DFT results

tetragonal Mg2SiTe4 in I-42m, No. 121, substitutional antimony on the tellurium site (Sb(Te)), 1/20 substitution | DFT-PBEsol (remark: doubtful) | calculated widest gap near the Fermi level: 0.722 eV
Ga2NP in Cm, (010) surface, 8.8 Å film | r²SCAN-L | electron affinity: 4.26 eV
rhombohedral ordered GeSe0.5Te0.5 in R3m, No. 160, atomically thin sheet, 3 monolayers | rev-vdW-DF2 | mean distance to the nearest neighbour: 2.695 Å | height between the outermost atoms: 21.41 Å | mean spacing of the layers: 8.050 Å
tetragonal ordered AlP0.2Sb0.8 in I-4, No. 82, neutral phosphorus vacancy (V(P)), 40 atoms/cell | DFT-r2SCAN (remark: doubtful: the cell's symmetry or starting geometry may have kept it from a lower structure) | largest shift of a host atom: 0.301 Å
FePdP in P4/nmm, (100) surface, 9.0 Å film | DFT-r2SCAN | mean distance to the nearest neighbour: 2.265 Å | distance between the film's outermost nuclei: 7.957 Å | shortest distance between two atoms: 2.214 Å
tetragonal Ge2Ru2Yb in I4/mmm, No. 139, (1 0 0)-oriented surface, 8.4 Å thick layer | DFT-HSE06 (remark: doubtful) | density of states within about 0.2 eV of the Fermi level: 0.261 states/eV per atom
hexagonal BaIn9Ir2 in P6/mmm, No. 191, substitutional tin on the indium site (Sn(In)) (10-fold site), 1/18 substitution | vdW-DF-cx (remark: doubtful: it includes the strain energy of another functional's geometry) | substitution energy: 0.14 eV
Nb6CN2 in P312, As substituting for N (site 2 of 2), 1 in 6 | SevenNet-l3i5 (machine-learned potential) | substitution energy: 3.29 eV
tetragonal CuIr4 in I4/m, No. 87 | DFT-r2SCAN | lattice constant a: 6.008 Å | lattice constant c: 3.811 Å | density: 20.10 g/cm³ | mean distance to the nearest neighbour: 2.664 Å | shortest distance between two atoms: 2.664 Å
monoclinic Mo2S4Te2W in Cm, No. 8 | SOGGA (remark: doubtful: it includes the strain energy of another functional's geometry) | formation energy: -0.72 eV per atom
La2NiCuGe2 in P-6m2, (11-20) surface, 6.2 Å film | HISS+SOC (remark: doubtful: it includes the strain energy of another functional's geometry) | surface energy: 1.35 J/m²
orthorhombic Cd2OSe in Cmc2_1, No. 36, (1 0 0)-oriented surface, 9.3 Å thick layer | r²SCAN+D3(BJ)-ATM (remark: doubtful: it includes the strain energy of another functional's geometry) | surface energy: 0.68 J/m²